Simulation summary

Formula, Case, Method, Remark, "Core-level Ir 4f7/2 binding energy (from the Fermi level, calibrated to one measured line) [eV]", Core-level Ir 4f7/2 binding-energy shift (relative to the substrate's own line) [eV]
adsorbate-free Ir(111), "surface Ir atom (bonded to 9 Ir, and to Br of the adsorbate; 0.1 Å above the adsorbate-free surface's top heavy atom; one of 5 alike) beside reacted SiBr4 (split into Br2Si (on Ir) and 2 × Br (on Ir)), coverage 0.98 × 10¹⁴ cm⁻²", RPBE ΔSCF on r2SCAN+rVV10 geometries, "its lab check passed, but had no case like this; other products may be lower", 60.48, -0.32